DFT results

r2SCAN run on PdAu2Zn6 in Immm, 197Au Mössbauer spectrum finished: electric quadrupole splitting at the gold nucleus = 1.54 mm/s, EFG Vzz (Au) = 14.5 ×10²¹ V/m², Au-site field-gradient asymmetry parameter = 0.17